LaYRu4Si4 [Cmmm]
functional: DFT-r2SCAN
magnetic moment: 0.00 Bohr magnetons per atom

Ca2ZnSn [Fm-3m]
functional: DFT-r2SCAN
magnetic moment: 0.00 Bohr magnetons per atom

MgIn4Te4 [C2/m]
functional: r²SCAN+rVV10
magnetic moment: 0.00 Bohr magnetons per atom

CsRu4Ga2Sb2 [P4/mmm]
functional: DFT-PBEsol
magnetic moment: 0.00 Bohr magnetons per atom